DFT results

Calculations on the band of the Si-O stretch of OH bonded to Si (mixed with the bend of OH bonded to Si; motion of the slab's own bonds; the higher in wavenumber of 2 such; one mode per cell) at the reacting site before the step O-MoOCl3* + H2S → O-MoOCl2(SH)* + HCl (earlier: MoOCl4 binds at O-H and loses Cl as HCl) on α-cristobalite SiO₂(101) slab bearing 4.9 single silanols (≡Si-OH) per square nanometer of surface (1.6 nm² surface cell) with PBEsol (remark: not checked against measurements; rough, from few k-points) yield an integrated IR absorption intensity per cell, summed over both in-plane polarisations of 2.3 km/mol.